Calculated properties

Compound; System; Theory; Remark; Result
melt-quenched amorphous InGaZnO4 (quench rate 270 K/ps); "O atom (bonded to 2 Ga and 1 Zn; 3.79 Å from the defect) at interstitial H (charge -1; as H on metal; nearest metals Zn at 1.7 Å, In at 1.8 Å, Ga at 3.0 Å, Zn at 3.0 Å and Ga at 3.5 Å)"; HSE06 on r2SCAN geometries; "such values missed their lab check; a learned potential made the glass; usually not the lowest form at this charge"; nuclear quadrupole coupling constant C_Q of ¹⁷O -2.72 MHz
a-InGaZnO (In:Ga:Zn = 2:2:1); "O atom (bonded to 1 In, 2 Ga and 1 Zn; 3.49 Å from the defect) at interstitial H (charge -1; as a hydroxyl; nearest metals In at 2.5 Å, In at 2.7 Å, Ga at 2.8 Å, In at 2.8 Å and In at 2.9 Å)"; r2SCAN meta-GGA; "such values missed their lab check; a learned potential made the glass; metals trap two of the electrons, and in HSE06 such forms are almost never as stable as charge +1"; "nuclear quadrupole coupling constant C_Q of ¹⁷O 2.09 MHz; ηQ 0.79"